Simulation summary

Within r²SCAN+rVV10, the etch step *WCl2 + *Cl → WCl3(g) (the W is an adatom, and takes Cl from the terrace) on Cl-covered W(110) (0.9 Cl atoms per nm² on the terrace) (1.13 nm² supercell) is found to have a zero-point correction to the activation barrier of -0.02 eV.
An Y_Mg center in normal spinel magnesium aluminate was studied in DD-RSH-CAM, where its d_min(Y–O), q = +1 equals 2.06 Å, its off-center distance of the Y dopant, charge state +1 equals 0.00 Å, its d_min(Y–O), q = -1 equals 2.07 Å and its off-center distance of the Y dopant, charge state -1 equals 0.13 Å.
an extra oxygen atom in an interstitial position near the SiO2/SiC(1-100) boundary (4H polytype) (d = 0.1 Å into a-SiO2 (interface 2), coordination 1 C + 2 Si for charge +2 and 2 Si for charge -2) was studied in HSE06 hybrid DFT (remark: one site in one model; its rebonding leaves an atom further out short of a bond; its depth differs with its charge), where its net spin magnetic moment in charge state -1 equals 1 Bohr magnetons, its distance from the O atom to its nearest bonded neighbor, Si, in the -1 charge state equals 1.583 Å, its intrinsic atomic orbital charge, O atom, q = -1 equals -0.94 e and its largest local magnetic moment by Hirshfeld analysis, on C, charge state -1 equals 0.55 Bohr magnetons.
Within r²SCAN+rVV10//rev-vdW-DF2, cyclo[C(CHO)CHCHCHCH] adsorbed on Rh(100) (remark: the same calculation in rev-vdW-DF2 missed its lab check) is found to have a formation energy taking H2O(g), CH4(g) and H2(g) as reference states of 5.19 eV.
Within RPBE//rev-vdW-DF2, loss of O from CH3C(C)O* giving CH3CC* + O* on Si-terminated MnP-type RhSi(011), axes b < a < c, pre-dosed with 15.2 Si per nm² (supercell area of 1.58 nm²) (remark: the surface itself rearranges; the barrier may be too high, as the path starts above the reactants' lowest state) is found to have an activation energy from the adsorbed reactant of 1.63 eV.
Within HSE06 hybrid DFT, N_O with added H near the a-HfO2/a-In3GaZn2O8 interface (in the amorphous In3GaZn2O8, 0.5 Å away from interface 1) (remark: one site in one model; a metastable level; the glass itself may hold the carrier; the passivant doesn't stay bonded at the defect; a nearby site is lower; a lower state of another sort isn't counted; includes a wider rearrangement of the stack; this method missed its lab check) is found to have a (+5/+4) charge transition level above the VBM of amorphous In3GaZn2O8 of 1.31 eV and a (+4/+3) charge transition level above the VBM of amorphous In3GaZn2O8 of 1.90 eV.
Within HSE06 ΔSCF on r²SCAN geometries, Mg on Hf's site next to Mg on Hf's site in monoclinic HfO2 [P21/c] (charge -2, atom: Mg with 7 O at 2.02 to 2.33 Å, part of the defect) (remark: such values missed their lab check, which had only other elements; the frozen core may make Mg's shifts 10 to 20% too large) is found to have a Mg 2p core-level shift with respect to Mg_Hf in the -2 charge state of 0.30 eV.
An As_Ga center in indium gallium zinc oxide (ZnInGaO4) [R3m, No. 160] (ordered model, q = +2) was studied in HSE06 (partly with r²SCAN force constants) + T-matrix (remark: not checked against measurements; the defect's scattering is probably a little low; a charged defect's resonance can depend on the cell's size; the real, disordered material conducts heat much less well), where its lowest resonant phonon-scattering frequency, sharp or broad, from the scattering phase shifts equals 5.0 THz.